{"compound": "gas-phase oxidative addition CoCp(CO) + CH4 → CoH(CH3)Cp(CO)", "method": "transition-state theory with Eckart tunneling on ωB97M-V//ωB97X-D3(BJ)", "remark": "this method missed its lab check on rates; needs a change of spin, so may be far slower; may be far slower at low pressure", "log10 of the reaction probability per collision (100 °C, singlet path, high-pressure limit)": -17.4, "log10 of the reaction probability per collision (200 °C, singlet path, high-pressure limit)": -14.7, "log10 of the reaction probability per collision (300 °C, singlet path, high-pressure limit)": -12.9, "log10 of the reaction probability per collision (400 °C, singlet path, high-pressure limit)": -11.7}
{"compound": "O vacancy with two H inside, in amorphous InGaZnO (cation ratio In:Ga:Zn = 3:1:1)", "system": "8 sampled sites that can trap electrons, Fermi level at the conduction band minimum", "method": "DFT (r2SCAN)", "remark": "a learned potential made the glass; not checked against measurements", "share of sites whose stable charge is +2 [%]": 100}
{"compound": "Pca21-phase Hf₀.₅Zr₀.₅O₂ doped with 3.12% La and 3.12% Al (cation-site basis) and containing 1.56% compensating O vacancies (O-site basis)", "system": "stress-free, one quasi-random Hf15Zr15LaAlO63 cell, lowest unconstrained path found for polarization reversal in 32 formula units", "method": "r2SCAN+rVV10", "volume per cation site (at the transition state) [Å³]": 33.81, "calculated band gap (at the transition state) [eV]": 4.19}
{"compound": "wurtzite GaN with Zn on 16.7% of the cation sites and Zr on 16.7% of the cation sites", "system": "(0001) film at 0% biaxial strain, one quasi-random Ga32Zn8Zr8N48 cell", "method": "HSE06 on r2SCAN+rVV10 geometries", "remark": "this method missed its lab check", "calculated band gap (counting any defect levels) [eV]": 2.59}
{"compound": "Si₄₀C₄₄H₆₀ model of a-SiC:H at 42 at% H", "system": "reaction Si-CH3 + NH3 → Si-NH2 + CH4 of one molecule with one Si-CH3 bond, at one 1.89 Å bond picked as typical, with the attacked Si bonded to 4 C, and the leaving C to 3 H and 1 Si at angles of 104°, 109° and 122° to the bond", "method": "r2SCAN+rVV10", "remark": "not checked against measurements; the glass is a bond-switching model", "energy of the molecule beside the bond before it reacts (relative to the free gas and the empty glass) [eV]": -0.37}
{"compound": "β-tungsten monoboride", "system": "averaged over orientations, single crystal with fully diffuse surfaces", "method": "r2SCAN + a Boltzmann size-effect model", "remark": "not checked against measurements; its bulk resistivity comes from a calculation that missed its lab check", "square-wire resistivity at 295 K (5 nm wide) [μΩ cm]": 28.4, "square-wire resistivity at 295 K (10 nm wide) [μΩ cm]": 20.6, "square-wire resistivity at 295 K (20 nm wide) [μΩ cm]": 16.8, "square-wire resistivity at 295 K (50 nm wide) [μΩ cm]": 14.6}
{"compound": "gas-phase dissociative ionization e⁻ + SiF2(OiPr) → SiF2⁺ + OiPr + 2 e⁻", "method": "r2SCAN-D4//ωB97X-D3(BJ)", "remark": "not checked against measurements", "thermochemical threshold energy at 0 K [eV]": 13.51}
{"compound": "the reaction CH2C(CH2)CO* → CH2CCH2* + CO* on Ru(10-11)", "method": "rev-vdW-DF2", "remark": "this method missed its lab check", "activation barrier from the adsorbed reactant [eV]": 0.54}
{"compound": "bond scission of adsorbed HCOOH that gives CHOH* and O* on iridium (111)", "method": "harmonic transition-state theory on RPBE//rev-vdW-DF2", "log10 of the forward rate constant in s⁻¹ (200 °C)": -0.1, "log10 of the forward rate constant in s⁻¹ (300 °C)": 2.0, "log10 of the forward rate constant in s⁻¹ (400 °C)": 3.5, "log10 of the backward rate constant in s⁻¹ (300 °C, per site at unit coverages)": 4.9, "log10 of the reaction probability per collision from the gas (300 °C)": -14.5}
{"compound": "electron-impact cracking of TiCl₃I gas to TiCl₂I⁺ + Cl + 2e⁻", "method": "r2SCAN-D4//ωB97X-D3(BJ)", "remark": "not checked against measurements", "thermochemical threshold energy at 0 K [eV]": 12.56}
{"compound": "amorphous In-Zn oxide (In:Zn = 1:3)", "system": "Zn atom (bonded to 4 O; 2.76 Å from the defect) at an O vacancy (charge +2; the missing O was bonded to 2 In and 1 Zn; nearest metals In at 2.3 Å, Zn at 2.3 Å, In at 2.7 Å, Zn at 2.8 Å and Zn at 2.9 Å)", "method": "HSE06 on r2SCAN geometries", "remark": "such values missed their lab check; a learned potential made the glass", "quadrupole coupling C_Q of ⁶⁷Zn [MHz]": 18.3}
{"compound": "OH/H-terminated Si(100)-(2×1) (one of each per dimer, all OH on the same side of the dimer row)", "system": "Zr atom (bonded to 4 Cl, and to 2 O of the surface) of intact adsorbed ZrCl4, coverage 0.85 per nm²", "method": "PBEsol ΔSCF on r2SCAN+rVV10 geometries", "remark": "its lab check passed, but had no case like this; its calibration, in a metal, may not carry over; less sure, as electrons probably drifted into a level that the hole pulls down; less sure for a transition metal in a compound", "core-level Zr 3d5/2 binding energy (from the vacuum level of the adsorbate-free surface, calibrated to one measured line) [eV]": 186.24}
{"compound": "gas-phase reaction AlMe2Cl + HF → AlMeFCl + CH4", "method": "transition-state theory on PBE0-D3(BJ)", "remark": "not checked against measurements; the reactants first form a complex; the barrier from the reactants' complex may be much higher", "log10 of the rate per molecule in s⁻¹ under 100 Pa of the co-reactant (200 °C)": 5.5, "log10 of the rate per molecule in s⁻¹ under 100 Pa of the co-reactant (300 °C)": 5.1, "log10 of the rate per molecule in s⁻¹ under 100 Pa of the co-reactant (400 °C)": 4.8}
{"compound": "(0001) face of α-quartz (SiO₂) carrying 9.7 geminal silanol groups per square nanometre", "system": "ordered monolayer of the aminosilane C15H35NSi (O-H* + R-SiMe2(NMe2) → O-SiMe2R* + HNMe2, R = undecyl), 3.25 molecules per nm², 2 per cell", "method": "r2SCAN+rVV10 on rev-vdW-DF2 geometries", "remark": "not checked against measurements", "reaction energy per molecule (from the uncoated surface and the gas, negative if favourable) [eV]": -0.93}
{"compound": "an N vacancy near the interface of SiO2 on the polar faces of GaN", "system": "1.3 Å into the GaN from interface 1, the Ga face, (0001), of GaN against SiO2, at a site bonded to 4 Ga", "method": "hybrid DFT (HSE06)", "remark": "one site in one model; the defect moves or rebonds away from this site; includes a wider rearrangement of the stack; this method missed its lab check", "transition level above valence band of amorphous SiO2 (0/-1) [eV]": 4.06, "transition level below conduction band of amorphous SiO2 (0/-1) [eV]": 3.41}
{"compound": "bare amorphous InGaZnO₄ substrate", "system": "surface O atom (bonded to Ga, and to B of the adsorbate; 0.5 Å above the adsorbate-free surface's top heavy atom) beside reacted BCl3 (split into BCl2 (on O and Zn) and Cl (on Ga)), coverage 0.86 per nm²", "method": "HSE06 ΔSCF on r2SCAN+rVV10 geometries", "remark": "its lab check passed, but had no case like this; one small patch, and a learned potential made the glass; other products may be lower", "core-level O 1s binding energy (from the vacuum level of the adsorbate-free surface, calibrated to one measured line) [eV]": 537.80, "core-level O 1s binding-energy shift (relative to the substrate's own line) [eV]": 1.76}
{"compound": "β-Si3N4", "space_group": "P63/m", "system": "Ti on Si's site next to a vacancy of N, charge -2, spin 1/2, on the N site with 3 Si at a mean 1.74 Å, about Cs symmetry", "method": "DD-PBE0 on HSE06 geometries", "net spin on all the N atoms [electrons]": 0.08, "net spin on all the Si atoms [electrons]": 0.09, "net spin on all the Ti atoms [electrons]": 0.83}
{"compound": "Rh2Si", "space_group": "Pnma", "system": "(101) surface, outer planes as cut: Rh/Rh/Rh/Si at depths of 0.0/0.2/0.4/0.7 Å, number 1 by rising energy of 2 such terminations, which differ deeper down, axes: 5.5 × 3.9 × 7.4 Å", "method": "RPBE//rev-vdW-DF2", "remark": "not checked against measurements", "work function [eV]": 4.40}
{"compound": "P in place of one Pt atom 2.3 Å below the Pt(111) surface", "system": "P relaxes off the site", "method": "rev-vdW-DF2", "remark": "this method missed its lab check on pure metals", "substitution energy (P taken from gaseous PH3 minus 3/2 H2, Pt returned to solid Pt) [eV]": -1.10, "segregation energy (from the like site 4.6 Å deep, negative if this site is favored) [eV]": -0.69}
{"compound": "rutile SnO2", "space_group": "P42/mnm", "system": "Ti on Sn's site, neutral", "method": "hybrid DFT (HSE06)", "distance from Ti to O (the 4 nearest O) [Å]": 1.98, "stretching force constant between Ti and O (the 4 nearest O) [eV/Å²]": 2.6, "distance from Ti to O (the 5th to 6th nearest O) [Å]": 2.00, "stretching force constant between Ti and O (the 5th to 6th nearest O) [eV/Å²]": 1.4}
{"compound": "neutral S atom interacting with a neutral Au atom in vacuum", "system": "lowest electronic state found, head-on collision, by centre-of-mass energy", "method": "scalar-relativistic LDA", "remark": "not checked against measurements", "distance of closest approach (at 1 eV) [Å]": 1.666, "distance of closest approach (at 3 eV) [Å]": 1.609, "distance of closest approach (at 10 eV) [Å]": 1.479, "distance of closest approach (at 30 eV) [Å]": 1.295, "distance of closest approach (at 100 eV) [Å]": 1.054, "distance of closest approach (at 300 eV) [Å]": 0.832}
{"compound": "an O vacancy in amorphous Ga-Zn oxide (Ga:Zn = 1:5)", "system": "150-atom sample no. 3, Fermi level at the conduction band minimum, against ½O2", "method": "HISS", "remark": "a learned potential made the glass; not checked against measurements", "formation energy at the most stable site (charge +2) [eV]": 4.19, "formation energy at the most stable site (charge 0) [eV]": 2.83}
{"compound": "3R-MoS2", "space_group": "R3m", "system": "interstitial Ni, with the pure elements as reservoirs", "method": "r2SCAN+rVV10 with HSE06 band edges", "remark": "a lower state may be missing; not checked against measurements", "formation energy with Fermi level in mid gap [eV]": 0.38, "most stable charge with Fermi level in mid gap [e]": 0.00}
{"compound": "amorphous In-Ga-Zn-O (In:Ga:Zn = 10:1:1)", "system": "In atom (bonded to 5 O; 3.96 Å from the defect) at interstitial H (charge -1; as H on metal; nearest metals Zn at 1.8 Å, In at 2.0 Å, In at 2.1 Å, Zn at 3.2 Å and In at 3.3 Å)", "method": "LAK on r2SCAN geometries", "remark": "such values missed their lab check, which had only other elements; a learned potential made the glass; usually not the lowest form at this charge", "quadrupole coupling C_Q of ¹¹⁵In [MHz]": 233}